DFT results

formula, symmetry, system, theory, D(E) averaged from about 0.2 eV below to about 0.2 eV above E_F [states/eV per atom], E_strained − E_unstrained [meV atom⁻¹], σ_uniaxial (tensile > 0) [GPa]
D022 NbAl3, I4/mmm, uniaxially strained by +3.6% along [001], DFT (r2SCAN), 0.126, 16.79, 9.386